DFT-r2SCAN predicts that orthorhombic TlIn3Br4 (Pmm2) has a conduction-band density of states effective mass of 0.43 m0, a minimum directional electron effective mass of 0.18 m0, a heaviest principal electron mass of 0.38 m0, an interband spacing to the next-higher band at the electron band edge of 0.99 eV, a hole density-of-states effective mass of 0.51 m0 and a lowest hole effective mass in any crystal direction of 0.18 m0.